First-principles data

ScSb3Se2Te4, Sb-site Ti (site 2 of 3) in a sheet, on 1 of 6 sublattice sites by DFT-LDA → cell spin magnetic moment 0.922 μ_B, maximum spin magnetic moment on a single atom 0.582 μ_B
ordered Sc0.6Al0.4N in R-3m, #166, neutral missing Sc atom (site 1 of 2), cell size N_atoms = 40 by DFT-LDA → cell spin magnetic moment 1.027 μ_B, maximum spin magnetic moment on a single atom 0.151 μ_B